Computed values

r2SCAN predicts that EuIr2P2 [P3221] has a bulk modulus K of 150 GPa.